* free-standing (011) slab of polar orthorhombic (Pca21) HfO₂ with 5 cation layers, uncapped clean surfaces, c-axis polar: r²SCAN+rVV10 (remark: the same calculation in HSE06 missed its lab check; the k-mesh can miss a band edge) ionization energy (IE) from the bulk VBM at the face with positive polarization charge 5.61 eV, bulk-referenced IP on the negative side of the polarization 7.16 eV